First-principles data

RPBE//r2SCAN+rVV10 run on α-cristobalite SiO2(101) with a single-silanol density of 4.9 nm⁻², reaction O-H* + ZrCp(NMe2)3 → O-Zr(NMe2)3* + CpH (first ligand exchange), 1.63 nm² cell (remark: r2SCAN+rVV10 missed its lab check on barriers; a barrierless path may exist; a higher saddle may lie on the way) finished: intrinsic activation energy (adsorbed state to transition state) = 1.18 eV, transition-state energy relative to the separated reactants = 1.52 eV
HSE06-D3(BJ)//r2SCAN+rVV10 run on Ge(100)-2×1 with the dangling bond of every dimer atom saturated by one H, etch step (*Ge)2(*GeH)Ge• + CHF3(g) → (*Ge)2(*GeH)GeF + CHF2(g) (the dangling bond taking F from CHF3), 1.28 nm² cell (remark: this method missed its lab check on barriers; semilocal DFT tends to lower or remove radicals' barriers) finished: barrier height ΔE‡ above the adsorbed pre-reaction complex = 1.67 eV, transition-state energy relative to the separated reactants = 1.50 eV, transition-state energy relative to the adsorbed products = 0.97 eV, overall energy barrier (largest increase from any state to a subsequent one, including desorption) = 1.67 eV